crystal; symmetry; method; result
ZnBeSe2; Pmn21, #31; HSE06 hybrid DFT; "calculated min. direct gap 3.43 eV; bandgap calculated with spin–orbit coupling (SOC) 3.37 eV"
PaNH2; Pmmn, #59; HSE06 hybrid DFT; "calculated min. direct gap 0.90 eV; bandgap calculated with spin–orbit coupling (SOC) 0.84 eV; calculated smallest direct gap including spin–orbit coupling (SOC) 0.96 eV"
TaMnFeGe; F-43m, #216; HSE06 hybrid DFT; "calculated min. direct gap 1.98 eV; bandgap calculated with spin–orbit coupling (SOC) 1.20 eV; calculated smallest direct gap including spin–orbit coupling (SOC) 1.89 eV"
Cs3Ce2YS6; C2/m; r²SCAN+rVV10; calculated min. direct gap 0.63 eV